Simulation summary

formula  symmetry  system  functional  remark  isotropic component of the phosphorus-31 hyperfine tensor [MHz]  ³¹P anisotropic hyperfine coupling constant b (A∥ = a + 2b) [MHz]
zinc-blende GaP  F-43m  Si on Ga's site next to a vacancy of Ga, charge 0, spin 1, about Cs symmetry, nucleus: P with 4 Ga at 2.36 to 2.39 Å, 3.85 Å from the atom with the most spin, mean of 2 alike  DD-PBE0 on HSE06 geometries  the isotropic part lacks core polarization  18.0  7.91